{"formula": "CoTe2", "sg": "C2/m", "case": "(110) surface, 10.0 Å film", "xc": "HSE12s", "electron work function [eV]": 4.96}
{"formula": "Zr4AuAs", "sg": "P4/mcc", "case": "(101) surface plane, 8.4 Å slab", "xc": "HSE06 hybrid DFT", "electron work function [eV]": 3.65}
{"formula": "Ba2TaAs3", "sg": "Cmcm", "case": "(100) surface plane, 19.2 Å slab", "xc": "HSE06 hybrid DFT", "electron work function [eV]": 2.03}
{"formula": "Fe2B", "sg": "I4/mcm", "case": "(100) surface plane, 7.5 Å slab", "xc": "r2SCAN meta-GGA", "remark": "doubtful", "electron work function [eV]": 3.33, "experiment": "Fe2B (I4/mcm): work function = 3.3 eV"}
{"formula": "RuPdGa2", "sg": "P4/mmm", "case": "(110) surface, 8.6 Å film", "xc": "HSEsol", "remark": "doubtful", "electron work function [eV]": 4.89}
{"formula": "La4Zn2In", "sg": "R-3m", "case": "(0001) surface, 8.4 Å film", "xc": "BEEF-vdW", "electron work function [eV]": 2.65}
{"formula": "HfZrBiSb", "sg": "P-3m1", "case": "(11-20) surface plane, 8.2 Å slab", "xc": "DFT-LDA", "electron work function [eV]": 4.42}
{"formula": "Cu3GeO4", "sg": "Pmn21", "case": "(110) surface plane, 8.3 Å slab", "xc": "r2SCAN meta-GGA", "electron work function [eV]": 5.31}